r2SCAN run on tetragonal Cu8Ni4Fe3AlS16 [P-4, No. 81], V_Cu^0 finished: total magnetic moment difference (cell with one vacancy minus perfect cell) = 0.02 μB
r2SCAN run on Rb2TiSi3O9 [P63/m] finished: incompressibility = 80 GPa
r2SCAN run on monoclinic ordered Ga0.5Al1.5O3 [C2/m, No. 12] finished: net magnetic moment μ = 0.00 Bohr magnetons per atom
r2SCAN run on CaGe38TcTe8Se32 [P1] (remark: the magnetic order is undecided) finished: highest magnetic moment on any atom = 3.51 μB, μ0M = 0.03 T, energy gain of the FM state over the most stable alternative spin configuration = 0.0 meV per magnetic atom
evGW0 run on Mg18GeSe6S13 [R-3] finished: calculated VBM–CBM gap = 3.61 eV
r2SCAN run on tetragonal Cu2Ni8Te9 [P4, No. 75] finished: ΔEf = -0.02 eV atom⁻¹
r2SCAN run on rhombohedral YZrRe3Os(10-11) surface [R3m, No. 160] finished: surface formation energy = 2.52 J/m2
r2SCAN+D4 run on monoclinic SiTeS [P2_1/c, No. 14] finished: density ρ = 3.64 g cm⁻³, energy above the convex hull of competing phases = 16 meV/atom
r2SCAN run on orthorhombic CuPtO2 [Pmmm, No. 47] finished: incompressibility = 185 GPa
HSE06 run on Mo3HSF23 [I4mm] finished: calculated smallest direct gap = 4.78 eV
r2SCAN run on orthorhombic ZrPtGa2(112) surface [Cmcm, No. 63] finished: surface formation energy = 1.47 J/m2
r2SCAN run on perovskite YTiO3 finished: density ρ = 5.33 g cm⁻³, energy above the convex hull of competing phases = 22 meV/atom, atomisation energy per atom = 7.00 eV atom⁻¹